Computed values

Crystal	Symmetry	Method	CIELAB lightness L*	CIELAB red-green coordinate a*	CIELAB yellow-blue coordinate b*	Metric chroma C*_ab
MgZrIrPd	F4̄3m	DFT (r2SCAN)	70	7	0.00	7
Sr₂Pd₄AuAs₃	P4̄m2	DFT (r2SCAN)	75	0.00	10	10
Sc₆SnAs₂Se₃	C2/m	DFT (r2SCAN)	66	1	2	2
V₆NiGe	Pm3̄	DFT (r2SCAN)	85	0.00	5	5